Calculations on Nb8V (space group I4/mmm) with OFR2 yield a density of states within about 0.4 eV of the Fermi level of 1.445 states/eV per atom.
Calculations on CdCu2GeS3Se(010) surface (space group Cm) (11.7 Å slab) with DFT-r2SCAN yield an ionization energy of 5.63 eV.